Simulation summary

TASK gives rhombohedral I1 La1 Na2 O6 (R-3) a hole effective mass m<sub>h</sub>* harmonically averaged over directions of 2.147 m₀.